Calculated properties

formula & symmetry & case & functional & remark & result \\
\hline
FeRh(111) (Pm-3m) on an InSe(0001) (P63/mmc) substrate & - & - & r2SCAN+rVV10 & - & shortest interatomic distance across the interface 2.45 Å; interfacial dipole energy 0.269 eV \\
MoAl5O9 & P-3 & - & HSE06 & - & calculated minimum vertical gap between the valence and conduction bands 3.19 eV \\
TiAl3(001) (I4/mmm) on a NaCl(100) (Fm-3m) substrate & - & - & r2SCAN+rVV10 & this method failed a lab check: work of separation & interface separation energy 0.799 J/m² \\
P42/ncm AuBr(001) on P21/c ZrO2(111) & - & - & r2SCAN+rVV10 & - & interface separation energy 0.268 J/m²; shortest interatomic distance across the interface 3.02 Å; interfacial dipole energy -0.264 eV \\
Ti6Sn2N & Fm-3m & partner: MgO(001) & r2SCAN+rVV10 & - & interfacial adhesion work with MgO(001) computed using r2SCAN+rVV10 2.42 J/m²; adhesion-to-cohesion ratio for contact with MgO(001) at the r²SCAN-rVV10 level 0.65 \\
Bi(01-12) (R-3m) on a CaSe(100) (Fm-3m) substrate & - & - & r2SCAN+rVV10 & this method failed a lab check: work of separation & interface separation energy 0.420 J/m² \\
bilayer with PtTeS on top of HfSe2 & - & - & r2SCAN+rVV10 with HSE06 band edges & this method failed a lab check: barrier for holes & Ev(bottom layer) - Ev(top layer) 0.541 eV \\
HfH2(101) (I4/mmm)/InSb(100) (F-43m) interface & - & - & r2SCAN+rVV10 with HSE06 band edges & this method failed a lab check: a barrier's change between two metals on one substrate & ΦBp 0.162 eV \\
Si0.5Ge0.4375Sn0.0625/Si0.9375Ge0.0625 interface, strained to Si0.75Ge0.25 (001) & - & - & HSE06 with spin–orbit coupling & - & Ec(second layer) - Ec(first layer) -0.242 eV; Ev(first layer) - Ev(second layer) 0.502 eV; calculated bandgap of the first layer 0.719 eV; calculated bandgap of the second layer 0.978 eV \\
Im-3m K(100) on Pm-3m NbRh3(100) & - & - & r2SCAN+rVV10 & - & interface separation energy 1.30 J/m²; shortest interatomic distance across the interface 3.20 Å; contact potential difference Φ(film) − Φ(substrate) -2.46 eV \\
SrTiO3(110) (Pm-3m)/Dy2O3(110) (Ia-3) heterostructure & - & - & r2SCAN+rVV10 with HSE06 band edges & 4f levels left out & Ev(film) - Ev(substrate) 0.0437 eV; Ec(film) - Ec(substrate) -2.11 eV \\
Ar(100) (Fm-3m)/SrBi2Ta2O9(100) (Cmc21) heterostructure & - & - & r2SCAN+rVV10 with HSE06 band edges & - & Ev(film) - Ev(substrate) -2.63 eV; Ec(film) - Ec(substrate) 4.05 eV \\
P-3m1 CaI2(0001) on Pnnm InS(010) & - & - & r2SCAN+rVV10 & - & interface separation energy 0.191 J/m²; shortest interatomic distance across the interface 3.76 Å; interfacial dipole energy -0.285 eV \\
La2Hf2O7(110) (Fd-3m)/MoO3(100) (Pnma) heterostructure & - & - & r2SCAN+rVV10 with HSE06 band edges & - & Ev(film) - Ev(substrate) 1.90 eV; Ec(film) - Ec(substrate) 4.60 eV \\
SnO2(101) (P42/mnm)/BaSb2O6(11-20) (P-31m) heterostructure & - & - & r2SCAN+rVV10 with HSE06 band edges & - & Ev(film) - Ev(substrate) 1.14 eV; Ec(film) - Ec(substrate) -0.875 eV \\
BiAlO3/NaSbO3 on LaAl0.5Ga0.5O3(001) & - & - & a dielectric-dependent hybrid with spin–orbit coupling & - & Ev(first layer) - Ev(second layer) 1.75 eV; calculated bandgap of the first layer 2.57 eV; calculated bandgap of the second layer 3.76 eV \\